DFT results

At the r²SCAN+rVV10 level, InAsSe3 [Pmn21, no. 31] (orbitals: As In Se) shows a calculated band gap of the free-standing monolayer of 0.61 eV. At the r²SCAN+U+rVV10 level, Ni14O13F2 [R-3m, no. 166] shows a calculated band gap of the free-standing monolayer of 3.50 eV. At the r²SCAN+rVV10 level, NbSiSe3 [R-3, no. 148] shows a calculated band gap of the free-standing monolayer of 0.30 eV. According to rev-vdW-DF2, CuNb2Br2F12 [P-1, no. 2] has a calculated band gap of the free-standing monolayer of 0.54 eV. According to r²SCAN+rVV10, Sn4GeS10 [R-3m, no. 166] has a calculated band gap of the free-standing monolayer of 1.01 eV.